NaHTe in P4/nmm by HSE06+D3 → onset of strong absorption (10 per μm) 4.454 eV, reflectance at 589 nm 11.15 %, refractive index at 589 nm 2.003, extinction coefficient at 589 nm 0.000, refractive index at 193 nm 2.460, extinction coefficient at 193 nm 2.239
CsAlSe2 in Immm, at 8 GPa by HSE06 hybrid DFT → onset of strong absorption (10 per μm) 4.651 eV, reflectance at 589 nm 15.35 %, refractive index at 589 nm 2.288, extinction coefficient at 589 nm 0.000, refractive index at 193 nm 2.914, extinction coefficient at 193 nm 1.183
NaGaTe2 in P-4m2, biaxially strained by -1% in the (001) plane by PBE0 → onset of strong absorption (10 per μm) 3.614 eV, reflectance at 589 nm 19.33 %, refractive index at 589 nm 2.564, extinction coefficient at 589 nm 0.102, refractive index at 193 nm 2.583, extinction coefficient at 193 nm 1.666
lead niobate (PbNb2O6) in Pmma, same cell size and shape as BaNb2O6 by r2SCAN meta-GGA → onset of strong absorption (10 per μm) 3.207 eV, reflectance at 589 nm 20.22 %, refractive index at 589 nm 2.634, extinction coefficient at 589 nm 0.000, refractive index at 193 nm 1.583, extinction coefficient at 193 nm 1.529; vs experiment: unstrained PbNb2O6 (phase not stated): refractive index 2.4 (at 671 nm, least principal value)
CaMgGe in P-62m, +1.6% [0001] uniaxial strain by HSE06 hybrid DFT → onset of strong absorption (10 per μm) 1.701 eV, reflectance at 589 nm 59.43 %, refractive index at 589 nm 5.551, extinction coefficient at 589 nm 3.438, refractive index at 193 nm 0.983, extinction coefficient at 193 nm 1.940
Mg4SSe2Te in Fmm2 by r2SCAN meta-GGA → onset of strong absorption (10 per μm) 4.278 eV, reflectance at 589 nm 14.89 %, refractive index at 589 nm 2.257, extinction coefficient at 589 nm 0.000, refractive index at 193 nm 2.189, extinction coefficient at 193 nm 1.678
chalcopyrite magnesium silicon arsenide, +2.25% shear deformation between [100] and [001] by HSE06 hybrid DFT → onset of strong absorption (10 per μm) 3.001 eV, reflectance at 589 nm 27.19 %, refractive index at 589 nm 3.179, extinction coefficient at 589 nm 0.001, refractive index at 193 nm 1.842, extinction coefficient at 193 nm 2.539
SiSe2 in P-3m1 by rev-vdW-DF2 → onset of strong absorption (10 per μm) 1.840 eV, reflectance at 589 nm 33.55 %, refractive index at 589 nm 3.656, extinction coefficient at 589 nm 0.574, refractive index at 193 nm 1.729, extinction coefficient at 193 nm 2.828
CaSn2S3 in P-3m1 by r2SCAN meta-GGA → onset of strong absorption (10 per μm) 2.054 eV, reflectance at 589 nm 37.88 %, refractive index at 589 nm 4.132, extinction coefficient at 589 nm 0.517, refractive index at 193 nm 1.135, extinction coefficient at 193 nm 1.995
pyrite-type GeN2 by N12-SX → onset of strong absorption (10 per μm) 4.886 eV, reflectance at 589 nm 18.02 %, refractive index at 589 nm 2.475, extinction coefficient at 589 nm 0.000, refractive index at 193 nm 3.158, extinction coefficient at 193 nm 0.494
CuGa4AlTe8 in P-42m by HSE06 hybrid DFT → onset of strong absorption (10 per μm) 2.434 eV, reflectance at 589 nm 27.93 %, refractive index at 589 nm 3.210, extinction coefficient at 589 nm 0.306, refractive index at 193 nm 1.841, extinction coefficient at 193 nm 2.441
Ca2SnGeO6 in I4/m, same cell size and shape as Ca2TiGeO6 by evGW@r2SCAN → onset of strong absorption (10 per μm) 7.015 eV, reflectance at 589 nm 8.225 %, refractive index at 589 nm 1.804, extinction coefficient at 589 nm 0.000, refractive index at 193 nm 2.089, extinction coefficient at 193 nm 0.014